compound  symmetry  system  theory  remark  ω_max(Γ) [cm-1]
tetragonal Cs2CaH4  I4/mmm  -  DFT-r2SCAN  without LO-TO splitting  1038
orthorhombic PbSi4C  Imm2  [010] axis strained by -3.6%, remaining dimensions unchanged  DFT-HSE06  without LO-TO splitting  670
Sr2MnSnO6  I4/m  -1.2% biaxial strain in the (001) plane  DFT-PBEsol  without LO-TO splitting  770
CsYBiH  P3m1  on the lattice of CsInBiH  r²SCAN+D3(BJ)-ATM  without LO-TO splitting  1324
YCo2Ge2  I4/mmm  -1.5% biaxial strain in the (001) plane  DFT-PBEsol  without LO-TO splitting  323
orthorhombic YPd  Cmcm  -  DFT-r2SCAN  without LO-TO splitting  168
orthorhombic LaSc2AlN4  Pmmm  -  SevenNet-0 (machine-learned potential)  without LO-TO splitting  651
BePbZn2S4  I-42m  -  DFT-PBEsol  without LO-TO splitting  533